Q: What does SevenNet-0 (machine-learned potential) give for N replacing O (site 2 of 3) in SLAO [I4mm] (1 out of 20)?
A: The substitution energy is 5.1 eV.

Task: estimate the PET-OMat-S (machine-learned potential) result for AuCuSn2 [Pnnm].
Answer: shear modulus (Hill average) 34.41 GPa and Young's modulus (Hill average) 89.55 GPa

Task: estimate the DFT (PBEsol) result for S substituting for I in K3ClI2 [P-3m1] (1 in 8).
Answer: substitution energy 2.8 eV

Task: estimate the r2SCAN+rVV10 result for a (001) film of PbS (about 12 Å thick, with Cd for the outermost Pb).
Answer: ionization energy 5.0 eV

Q: What does PBE+D3(BJ) give for the neutral Zr vacancy in ZrSnTe$_4$ [P3m1] (periodic cell with 24 atoms)?
A: The mean outward shift of the defect site's first shell of neighbours is -0.145 Å and the largest shift of a host atom is 1.245 Å.

Task: estimate the DFT (PBEsol) result for the (11-20) surface of Li2SbNbO6 [R-3] (10.3 Å film).
Answer: ionization energy 7.2 eV

Q: What does SevenNet-l3i5 (machine-learned potential) give for the (11-20) surface of GeSiCSn [R3m] (7.5 Å film)?
A: The surface energy is 0.9 J/m2.

Task: estimate the DFT (PBEsol) result for a Mo$_3$InTe$_3$(0001) slab [P6$_3$/m] (11.4-Å-thick slab).
Answer: work function 4.6 eV